Compound; Symmetry; System; Theory; Heat of formation [eV atom⁻¹]
RhPt5; C2/m, No. 12; -; DFT (r2SCAN); -0.01
CsK2AlO3; C2/m; -; DFT (r2SCAN); -2.14
cubic Laves phase LaRu2; -; spin-restricted; DFT (r2SCAN); -0.10
GaIr2O6; P42/mnm, No. 136; -; DFT (r2SCAN); -1.23